{"formula": "V_O + S near the interface of a-Al2O3 on a-InGaZnO4", "case": "0.2 Å from interface 1 on the amorphous InGaZnO4 side", "xc": "HSE06", "remark": "one site in one model; this method missed its lab check", "isotropic 33S hyperfine splitting constant of the atom bearing the most spin density, in the +3 charge state [MHz]": 21.5}